Computed values

r2SCAN+rVV10 with the gap of HSE06, with independent particles gives AgGaP₂S₆ (#5) (gap: HSE06) a thickness for an optical density of 3 at 193 nm of 61 nm, a film's refractive index n at 193 nm of 2.77 and a film's extinction coefficient k at 193 nm of 1.66.